ωB97M-V/SMD//B3LYP-D4 with no outer waters run on [Ti(SO4)2(H2O)4] (solvent: water), pentagonal bipyramidal, singlet, ligand bound by 3 sulfuryl O; ligand, in any protonation state: sulfate finished: lowest Wiberg bond order from Ti to the ligand's sulfuryl O = 0.59, highest Wiberg bond order from Ti to the ligand's sulfuryl O = 1.02, smallest Wiberg bond order among the Ti–OH2 bonds = 0.37, largest Wiberg index between titanium and any aqua ligand = 0.42